Computed values

Ga4Sb2AsP (P-42m) by DFT (r2SCAN) => me* 0.04 m₀
boron nitride (P-6m2), neutral B_i, 36-atom cell, B-rich by SevenNet-l3i5 (machine-learned potential) (remark: doubtful: it includes the strain energy of another functional's geometry) => defect formation enthalpy ΔHf 4.6 eV
(10-10) Zr3CN2 surface (P-3m1), 11.3 Å film by DFT-PBEsol => work function Φ 3.6 eV
(111) K2PtCl6-type rubidium hexachlorotellurate surface, 12.2 Å film by DFT (LDA) => electron affinity (EA) 3.8 eV
alumotantite (aluminum tantalate), (010) surface, 11.3 Å film by AM05 => electron affinity (EA) 3.7 eV
Hf2SSe2Te (P3m1), neutral Vac_Hf (next to 3 Se and 3 Te), 24-atom cell, from the pure elements by r²SCAN+D3(BJ) => defect formation enthalpy ΔHf 5.1 eV
ordered Hf0.75Zr0.25O2 (Pmm2), neutral Vac_Hf (site 2 of 2), 24-atom cell by DFT-PBEsol => largest atomic spin magnetic moment 0.434 μ_B
(11-20) Na2PdC2 surface (P-3m1), 8.9 Å film by r²SCAN+rVV10 => ionization energy 3.8 eV